Calculated properties

interstitial C near the interface between nitrided SiO2 and the (11-20) face of 4H-SiC, 2.3 Å into the 4H-SiC from interface 2, bonded to 1 C + 1 N + 1 Si at charge +2, bonded to 4 Si at charge -1 by HISS (remark: one site in one model; shallow levels aren't counted; the defect moves or rebonds away from this site; its depth differs with its charge) => stable charge state at the VBM of 4H-SiC 1 e, stable charge q for a Fermi energy at the 4H-SiC conduction-band edge -1 e
Si dangling bond (backed by three C) with added SH near the interface of Al2O3 on 4H-SiC(0001), 0.9 Å deep in 4H-SiC, interface 1, Si-face (0001) 4H-SiC/Al2O3 by DFT (r2SCAN) (remark: one site in one model; shallow levels aren't counted; a lower structure may be missing; the passivant also bonds to other atoms; the passivant doesn't stay bonded at the defect; the defect moves or rebonds away from this site; a nearby site is lower; a lower state of another sort isn't counted; its depth differs with its charge) => stable charge state at the VBM of 4H-SiC 2 e, stable charge q for a Fermi energy at the 4H-SiC conduction-band edge 0.00 e